Simulation summary

NbW in No. 65; DFT (PBEsol); density of electronic states g(E) within roughly 0.2 eV on either side of the Fermi level: 0.616 states/eV per atom; average v$_{F}$: 7.589 10⁵ m/s; Voigt–Reuss–Hill shear modulus: 89.27 GPa; Young's modulus E in the Hill approximation: 239.7 GPa; ν (Hill average): 0.342; longitudinal sound velocity v$_{l}$ (polycrystalline): 5.159 km/s
Ag$_{3}$CuPd$_{2}$Sn$_{2}$ in No. 38; LAK; density of electronic states g(E) within roughly 0.2 eV on either side of the Fermi level: 0.329 states/eV per atom
BaInPdZn in No. 160, fixed BaAuZnIn cell; r2SCAN meta-GGA; density of electronic states g(E) within roughly 0.2 eV on either side of the Fermi level: 0.531 states/eV per atom; average v$_{F}$: 4.881 10⁵ m/s
B$_{2}$C$_{2}$Y in No. 140; HLE17; density of electronic states g(E) within roughly 0.2 eV on either side of the Fermi level: 0.183 states/eV per atom
Ag2CdPbSe2Te2 in Fmm2; r2SCAN+rVV10; density of electronic states g(E) within roughly 0.2 eV on either side of the Fermi level: 0.241 states/eV per atom
MgPd$_{3}$Ti$_{2}$ in No. 123, fixed MgSc$_{2}$Pd$_{3}$ cell; r2SCAN meta-GGA; density of electronic states g(E) within roughly 0.2 eV on either side of the Fermi level: 0.902 states/eV per atom; spin polarization ratio near the Fermi energy: 23.09 %; maximum local spin moment: 0.580 μ_B
PtSe$_{3}$TaTe in No. 8, -2.4% isotropic strain within the (100) plane; HSE06+D3(BJ); density of electronic states g(E) within roughly 0.2 eV on either side of the Fermi level: 0.407 states/eV per atom; strain-induced change in total energy: 12.36 meV atom⁻¹; average in-plane stress (tensile positive): -3.808 GPa
WPt2 in Immm, +2% biaxial strain in the (001) plane; OFR2; density of electronic states g(E) within roughly 0.2 eV on either side of the Fermi level: 0.569 states/eV per atom; average v$_{F}$: 5.464 10⁵ m/s; strain-induced change in total energy: 21.96 meV atom⁻¹; average in-plane stress (tensile positive): 11.45 GPa
CuTlO2 in R-3m; r2SCAN+rVV10; density of electronic states g(E) within roughly 0.2 eV on either side of the Fermi level: 0.469 states/eV per atom; average v$_{F}$: 1.515 10⁵ m/s
CuNb$_{2}$OS$_{5}$ in No. 1, +4.5% [010] uniaxial strain; HSE06 hybrid DFT; density of electronic states g(E) within roughly 0.2 eV on either side of the Fermi level: 0.218 states/eV per atom; strain-induced change in total energy: 6.491 meV atom⁻¹; stress along the uniaxial loading direction (positive for tension): 2.116 GPa
Cu$_{2}$PdTi in No. 59; r2SCAN meta-GGA; density of electronic states g(E) within roughly 0.2 eV on either side of the Fermi level: 0.587 states/eV per atom
MoNiRu$_{2}$ in No. 123; BLYP; density of electronic states g(E) within roughly 0.2 eV on either side of the Fermi level: 0.725 states/eV per atom; average v$_{F}$: 4.468 10⁵ m/s
HfRh$_{2}$Zn in No. 139, fixed TaRh$_{2}$Zn cell; SCAN+rVV10; density of electronic states g(E) within roughly 0.2 eV on either side of the Fermi level: 0.375 states/eV per atom; average v$_{F}$: 6.808 10⁵ m/s
AsNbZr in No. 129; DFT (PBEsol); density of electronic states g(E) within roughly 0.2 eV on either side of the Fermi level: 0.599 states/eV per atom; isotropically averaged Drude plasma energy: 4.225 eV; intraband plasma energy for polarisation parallel to the basal plane: 4.617 eV; Drude plasma frequency for light polarized along c: 3.303 eV; product of resistivity and electron mean free path, averaged over directions: 13.55 10⁻¹⁶ Ω m²; (ρλ)_ab: 12.10 10⁻¹⁶ Ω m²
AgLuMg$_{2}$ in No. 216, fixed Mg$_{2}$LaAg cell; MS2; density of electronic states g(E) within roughly 0.2 eV on either side of the Fermi level: 0.687 states/eV per atom; average v$_{F}$: 5.401 10⁵ m/s
ScRuCo2C in P4/mmm, -2% biaxial strain in the (001) plane; DFT (PBEsol); density of electronic states g(E) within roughly 0.2 eV on either side of the Fermi level: 0.468 states/eV per atom; spin polarization ratio near the Fermi energy: -17.38 %; maximum local spin moment: 0.466 μ_B; strain-induced change in total energy: 15.52 meV atom⁻¹; average in-plane stress (tensile positive): -11.12 GPa
Cu4AgIn in C2/m, on the lattice of Au4AgIn; OFR2; density of electronic states g(E) within roughly 0.2 eV on either side of the Fermi level: 0.353 states/eV per atom
NiAs-type PtSn in P63/mmc; r2SCAN meta-GGA; density of electronic states g(E) within roughly 0.2 eV on either side of the Fermi level: 0.346 states/eV per atom; average v$_{F}$: 10.34 10⁵ m/s
SrTi2Ir3 in P4/mmm, on the lattice of LaTi2Ir3; vdW-DF3-opt2; density of electronic states g(E) within roughly 0.2 eV on either side of the Fermi level: 0.621 states/eV per atom
CaGe$_{4}$Ir$_{4}$Sr in No. 65, +0.5% isotropic strain within the (001) plane; BEEF-vdW; density of electronic states g(E) within roughly 0.2 eV on either side of the Fermi level: 0.280 states/eV per atom; strain-induced change in total energy: 0.542 meV atom⁻¹; average in-plane stress (tensile positive): 1.069 GPa
Pd$_{5}$Sn in No. 155; DFT-LDA; density of electronic states g(E) within roughly 0.2 eV on either side of the Fermi level: 0.661 states/eV per atom
RuPt in Pm-3m; rev-vdW-DF2; density of electronic states g(E) within roughly 0.2 eV on either side of the Fermi level: 1.492 states/eV per atom; average v$_{F}$: 3.869 10⁵ m/s
Re$_{3}$Si$_{4}$ in No. 139, fixed Mn$_{3}$Si$_{4}$ cell; DFT (PBEsol); density of electronic states g(E) within roughly 0.2 eV on either side of the Fermi level: 0.276 states/eV per atom
C$_{2}$N$_{2}$Nb$_{3}$Zr in No. 123, fixed TiNb$_{3}$C$_{2}$N$_{2}$ cell; r2SCAN+SOC; density of electronic states g(E) within roughly 0.2 eV on either side of the Fermi level: 0.346 states/eV per atom
HfPd$_{5}$ in No. 65, fixed TiPd$_{5}$ cell; DFT-LDA; density of electronic states g(E) within roughly 0.2 eV on either side of the Fermi level: 0.421 states/eV per atom
Al$_{3}$As$_{3}$Bi$_{2}$In$_{2}$ in No. 44; EV93; density of electronic states g(E) within roughly 0.2 eV on either side of the Fermi level: 0.059 states/eV per atom
CGe$_{2}$Sn in No. 160, at 4 gigapascals; vdW-DF-cx; density of electronic states g(E) within roughly 0.2 eV on either side of the Fermi level: 0.090 states/eV per atom
NNbS in No. 71; DFT (PBEsol); density of electronic states g(E) within roughly 0.2 eV on either side of the Fermi level: 0.267 states/eV per atom; Voigt–Reuss–Hill shear modulus: 77.94 GPa; Young's modulus E in the Hill approximation: 200.2 GPa; ν (Hill average): 0.285; longitudinal sound velocity v$_{l}$ (polycrystalline): 6.886 km/s; isotropic aggregate V$_{S}$: 3.778 km/s
CrB-type GeY; optB88-vdW; density of electronic states g(E) within roughly 0.2 eV on either side of the Fermi level: 0.530 states/eV per atom; average v$_{F}$: 4.405 10⁵ m/s
LuRu$_{3}$Ta$_{2}$ in No. 123; r2SCAN meta-GGA; density of electronic states g(E) within roughly 0.2 eV on either side of the Fermi level: 0.743 states/eV per atom; isotropically averaged Drude plasma energy: 3.847 eV; intraband plasma energy for polarisation parallel to the basal plane: 4.328 eV; Drude plasma frequency for light polarized along c: 2.633 eV; product of resistivity and electron mean free path, averaged over directions: 13.80 10⁻¹⁶ Ω m²; (ρλ)_ab: 11.23 10⁻¹⁶ Ω m²
Ag$_{2}$Au$_{4}$La in No. 139; r2SCAN+SOC; density of electronic states g(E) within roughly 0.2 eV on either side of the Fermi level: 0.497 states/eV per atom
RuPd5 in P-62m; r2SCAN meta-GGA (remark: doubtful: two programs disagree under PBEsol); density of electronic states g(E) within roughly 0.2 eV on either side of the Fermi level: 1.841 states/eV per atom